Calculated properties

Task: estimate the r²SCAN+rVV10 result for a Pca2_1 Hf₀.₅Zr₀.₅O₂ (011) slab in vacuum (8 cation layers) (polar axis along c, alternating Hf and Zr planes, clean surfaces) (remark: not checked against measurements; includes the effect of the field from its faces' net charge; it may have no barrier to the lower form; only metastable).
Answer: slab energy in excess of the bulk crystal divided by the total area of both surfaces 2.035 J m-2, excess energy over the monoclinic bulk crystal (space group P21/c) 633.7 meV per cation and ΔE above the lowest-energy configuration found for the same film 104 meV per cation